Calculated properties

Na4MnN3 (space group C2/c) was studied in r2SCAN meta-GGA, where its theoretical E_g equals 1.72 eV.
Within r2SCAN meta-GGA, the 121Sb Mössbauer spectrum of Ba3SbO6 (space group P21/c) is found to have a Sb isomer shift δ (vs. InSb) of 8.07 mm/s, a quadrupole coupling eQV_zz at the Sb site of 1.48 mm/s, an electric field gradient (EFG) V_zz at antimony nuclei of -3.39 ×10²¹ V/m² and a Sb-site field-gradient asymmetry parameter of 0.53.
Within r2SCAN+U+rVV10, Cs3TlV2Br9 (space group C2/m) is found to have a formation enthalpy of -1.46 eV atom⁻¹.
Within r2SCAN meta-GGA, LaVN3 (space group P1) is found to have an elastic stiffness C11 of 279 GPa, an elastic stiffness C12 of 106 GPa, an elastic stiffness C13 of 87.9 GPa, an elastic stiffness C22 of 216 GPa, an elastic stiffness C23 of 76.8 GPa and an elastic stiffness C33 of 266 GPa.